First-principles data

the reaction AlH2* + CuCl* → AlH2Cl* + Cu* on Cu(111) was studied in harmonic transition-state theory on optB88-vdW//rev-vdW-DF2 (remark: the same calculation in rev-vdW-DF2 missed its lab check on barriers; the saddle is only one stage's, and another may be higher; a lower minimum lies just before the saddle; DFT didn't follow the whole path), where its log10 of the forward rate constant in s⁻¹ (200 °C, per site at unit coverages) equals 13.0, its log10 of the forward rate constant in s⁻¹ (300 °C, per site at unit coverages) equals 13.1 and its log10 of the forward rate constant in s⁻¹ (400 °C, per site at unit coverages) equals 13.1.

*SiHCH₃ → *SiCH₃ + *H on the Co/Si-terminated CoSi(100) facet was studied in harmonic transition-state theory on rev-vdW-DF2 (remark: this method missed its lab check on barriers), where its log10 of the forward rate constant in s⁻¹ (200 °C) equals 10.3, its log10 of the forward rate constant in s⁻¹ (300 °C) equals 10.9 and its log10 of the forward rate constant in s⁻¹ (400 °C) equals 11.4.

the reaction W(Cp)* + O* → W(cyclo[CCHCHCHCH])* + OH* on W(110) was studied in harmonic transition-state theory on RPBE//rev-vdW-DF2, where its log10 of the forward rate constant in s⁻¹ (200 °C, per site at unit coverages) equals -4.8, its log10 of the forward rate constant in s⁻¹ (300 °C, per site at unit coverages) equals -1.9, its log10 of the forward rate constant in s⁻¹ (400 °C, per site at unit coverages) equals 0.2 and its log10 of the backward rate constant in s⁻¹ (300 °C, per site at unit coverages) equals 12.2.

the reaction HF* → F* + H* on Mo(111) was studied in harmonic transition-state theory on r²SCAN+rVV10//rev-vdW-DF2 (remark: the same calculation in rev-vdW-DF2 missed its lab check on barriers), where its log10 of the forward rate constant in s⁻¹ (200 °C) equals 12.8, its log10 of the forward rate constant in s⁻¹ (300 °C) equals 12.8, its log10 of the forward rate constant in s⁻¹ (400 °C) equals 12.8, its log10 of the backward rate constant in s⁻¹ (300 °C, per site at unit coverages) equals -1.3 and its log10 of the reaction probability per collision from the gas (300 °C) equals 0.0.

*AlFI₃ → *AlI₃ + *F on the Al/Rh-terminated RhAl(110) facet was studied in harmonic transition-state theory on optB88-vdW//rev-vdW-DF2 (remark: the same calculation in rev-vdW-DF2 missed its lab check on barriers; an adsorbate has partly split; only an estimate, as no saddle converged; further bonds break past the saddle), where its log10 of the forward rate constant in s⁻¹ (200 °C) equals -1.0, its log10 of the forward rate constant in s⁻¹ (300 °C) equals 1.4 and its log10 of the forward rate constant in s⁻¹ (400 °C) equals 3.1.

Within harmonic transition-state theory on optB88-vdW//rev-vdW-DF2, *SiHCl → *SiH + *Cl on Mo₃Si(110) (Si-terminated) (remark: the same calculation in rev-vdW-DF2 missed its lab check on barriers) is found to have a log10 of the forward rate constant in s⁻¹ (200 °C) of 8.9, a log10 of the forward rate constant in s⁻¹ (300 °C) of 9.6, a log10 of the forward rate constant in s⁻¹ (400 °C) of 10.1 and a log10 of the backward rate constant in s⁻¹ (300 °C, per site at unit coverages) of 9.9.

Within harmonic transition-state theory on RPBE//rev-vdW-DF2, the surface reaction C₆H₆(ads) + O(ads) → cyclo[CCHCHCHCHCH](ads) + OH(ads) on Rh(211) is found to have a log10 of the forward rate constant in s⁻¹ (200 °C, per site at unit coverages) of -3.6, a log10 of the forward rate constant in s⁻¹ (300 °C, per site at unit coverages) of -0.7, a log10 of the forward rate constant in s⁻¹ (400 °C, per site at unit coverages) of 1.4 and a log10 of the backward rate constant in s⁻¹ (300 °C, per site at unit coverages) of 2.8.

Within harmonic transition-state theory on optB88-vdW//rev-vdW-DF2, the reaction cyclo[CH2CHCHCHCHCH]* → C6H6* + H* on Si-terminated TiSi(210) (axes b < c < a) (remark: the same calculation in rev-vdW-DF2 missed its lab check on barriers) is found to have a log10 of the forward rate constant in s⁻¹ (200 °C) of 11.0, a log10 of the forward rate constant in s⁻¹ (300 °C) of 11.6, a log10 of the forward rate constant in s⁻¹ (400 °C) of 12.0 and a log10 of the backward rate constant in s⁻¹ (300 °C, per site at unit coverages) of 4.1.

the reaction Ir(CH2CHCHCH2)(Cp)* + O* → Ir(cyclo[CCHCHCHCH])(CH2CHCHCH2)* + OH* on Ir(211) was studied in harmonic transition-state theory on RPBE//rev-vdW-DF2 (remark: the barrier may be far too high, as the path may not begin at the reactant's lowest pose), where its log10 of the forward rate constant in s⁻¹ (200 °C, per site at unit coverages) equals 2.3, its log10 of the forward rate constant in s⁻¹ (300 °C, per site at unit coverages) equals 4.2, its log10 of the forward rate constant in s⁻¹ (400 °C, per site at unit coverages) equals 5.5 and its log10 of the backward rate constant in s⁻¹ (300 °C, per site at unit coverages) equals -11.4.

Al(CH₃)(ads) → Al(ads) + CH₃(ads) on Ni(111) was studied in harmonic transition-state theory on r²SCAN+rVV10//rev-vdW-DF2 (remark: the same calculation in rev-vdW-DF2 missed its lab check on barriers), where its log10 of the forward rate constant in s⁻¹ (200 °C) equals -1.9, its log10 of the forward rate constant in s⁻¹ (300 °C) equals 0.5, its log10 of the forward rate constant in s⁻¹ (400 °C) equals 2.2 and its log10 of the backward rate constant in s⁻¹ (300 °C, per site at unit coverages) equals 6.7.

Within harmonic transition-state theory on rev-vdW-DF2, the surface step CH₃C(C)C(CH₃)O* + O* → CH₃C(C)C(CH₂)O* + OH* on the (0001) face of ruthenium (remark: this method missed its lab check on barriers; the barrier may be too low, as DFT didn't follow the whole path) is found to have a log10 of the forward rate constant in s⁻¹ (200 °C, per site at unit coverages) of -0.1, a log10 of the forward rate constant in s⁻¹ (300 °C, per site at unit coverages) of 2.1, a log10 of the forward rate constant in s⁻¹ (400 °C, per site at unit coverages) of 3.5 and a log10 of the backward rate constant in s⁻¹ (300 °C, per site at unit coverages) of 6.4.

the reaction AlH(N(CH3)2)* → Al(N(CH3)2)* + H* on Al/Sc-terminated Al3Sc(111) was studied in harmonic transition-state theory on rev-vdW-DF2 (remark: this method missed its lab check on barriers), where its log10 of the forward rate constant in s⁻¹ (200 °C) equals 8.4, its log10 of the forward rate constant in s⁻¹ (300 °C) equals 9.4, its log10 of the forward rate constant in s⁻¹ (400 °C) equals 10.2 and its log10 of the backward rate constant in s⁻¹ (300 °C, per site at unit coverages) equals 9.1.